Computed values

a shorted capacitor of wurtzite Al0.67Sc0.33N (0001) on Mo(110) and under Ti-ended TiN(111) (8 cation planes thick, ordered alloy with zigzag chains of the rarer cation, bcc Mo and rock-salt TiN strained to fit the film, abrupt single-domain model, polarized toward the top interface, planes counted from the interface that the polarization points away from) was studied in r2SCAN+rVV10 (remark: not checked against measurements; the top electrode is strained by up to 5.6%), where its mean net Bader charge on the cations of cation layer 1 equals 2.18 e, its mean net Bader charge on the cations of cation layer 2 equals 2.23 e, its mean net Bader charge on the cations of cation layer 3 equals 2.23 e, its mean net Bader charge on the cations of cation layer 4 equals 2.22 e, its mean net Bader charge on the cations of cation layer 5 equals 2.22 e and its mean net Bader charge on the cations of cation layer 6 equals 2.22 e. Within r2SCAN+rVV10, a short-circuited TiN(111)/Hf0.5Zr0.5O2(001)/TiN(111) capacitor with a polar Pca2_1 film and Ti-terminated electrodes (8 cation planes thick, ordered alloy, rock-salt TiN strained to fit the film, abrupt single-domain model, polarization counted from cubic fluorite, polarized from bottom to top, with one added O atom between cation planes 3 and 4 from the bottom, one per 79 Å², neutral cell, planes counted from the interface that the polarization points away from) (remark: not checked against measurements; the film became distorted at an interface) is found to have a mean net Bader charge on the cations of cation layer 1 of 2.24 e, a mean net Bader charge on the cations of cation layer 2 of 2.66 e, a mean net Bader charge on the cations of cation layer 3 of 2.66 e, a mean net Bader charge on the cations of cation layer 4 of 2.67 e, a mean net Bader charge on the cations of cation layer 5 of 2.67 e and a mean net Bader charge on the cations of cation layer 6 of 2.66 e. Within r2SCAN+rVV10, an orthorhombic (Pca2_1) HfO2(001) ferroelectric capacitor with W(110) electrodes at zero bias (8 cation planes thick, bcc W strained to fit the film, abrupt single-domain model, polarization counted from cubic fluorite, polarized from bottom to top, with one O moved from the film's outermost layer into the electrode at the bottom interface, one per 79 Å², neutral cell, planes counted from the interface that the polarization points away from) (remark: not checked against measurements) is found to have a mean net Bader charge on the cations of cation layer 1 of 2.38 e, a mean net Bader charge on the cations of cation layer 2 of 2.65 e, a mean net Bader charge on the cations of cation layer 3 of 2.65 e, a mean net Bader charge on the cations of cation layer 4 of 2.65 e, a mean net Bader charge on the cations of cation layer 5 of 2.65 e and a mean net Bader charge on the cations of cation layer 6 of 2.66 e. a shorted capacitor of polar (Pca21) Hf0.5Zr0.5O2 (111) between Pt(111) electrodes (6 cation planes thick, ordered alloy, fcc Pt strained to fit the film, abrupt single-domain model, polarization counted from cubic fluorite, with La in place of all the outermost cations and 1/2 O removed for each outermost cation at its top interface, polarized away from the top interface, planes counted from the interface that the polarization points away from) was studied in r2SCAN+rVV10 (remark: not checked against measurements), where its mean net Bader charge on the cations of cation layer 1 equals 2.01 e, its mean net Bader charge on the cations of cation layer 2 equals 2.67 e, its mean net Bader charge on the cations of cation layer 3 equals 2.67 e, its mean net Bader charge on the cations of cation layer 4 equals 2.67 e, its mean net Bader charge on the cations of cation layer 5 equals 2.67 e and its mean net Bader charge on the cations of cation layer 6 equals 2.59 e. Within r2SCAN+rVV10, a shorted capacitor of wurtzite AlN (0001) between Pt(111) electrodes (8 cation planes thick, fcc Pt strained to fit the film, abrupt single-domain model, with 1/3 N added for each outermost cation at its top interface, polarized toward the top interface, planes counted from the interface that the polarization points away from) (remark: not checked against measurements; an electrode reconstructed) is found to have a mean net Bader charge on the cations of cation layer 1 of 2.40 e, a mean net Bader charge on the cations of cation layer 2 of 2.40 e, a mean net Bader charge on the cations of cation layer 3 of 2.40 e, a mean net Bader charge on the cations of cation layer 4 of 2.40 e, a mean net Bader charge on the cations of cation layer 5 of 2.40 e and a mean net Bader charge on the cations of cation layer 6 of 2.40 e.